Within rev-vdW-DF2//r²SCAN+rVV10, the reaction PH3(g) → PH2* + H* (dissociative adsorption) at two neighbouring rebonded atoms at a step's foot (bare Si and bare Si) on otherwise hydrogen-covered silicon (001)-(2×1) surface with SB steps in the rebonded configuration (in-plane supercell area 4.73 nm²) (remark: not checked against measurements) is found to have an E_ads before reaction (negative = bound) of -1.06 eV and a reaction energy relative to the separated reactants of -2.56 eV. The reaction O-Si(nPr)Cl2* + H → O-Si(nPr)Cl* + HCl (ligand's removal by a hydrogen atom; following O-H* + Si(nPr)Cl3 → O-Si(nPr)Cl2* + HCl; the grafted Si is bonded to one O of the surface) on α-cristobalite SiO2(101) with single silanols (one OH per surface Si) at 4.9 per nm² (in-plane supercell area 1.63 nm²) was studied in HSE06-D3(BJ)//r²SCAN+rVV10 (remark: not checked against measurements), where its E_ads before reaction (negative = bound) equals -0.02 eV, its ΔE_rxn from the separated reactants to the separated products equals 0.45 eV, its reaction energy from separated reactants to adsorbed products, before desorption equals 0.10 eV and its energy needed to release the adsorbed product into the gas phase equals 0.36 eV.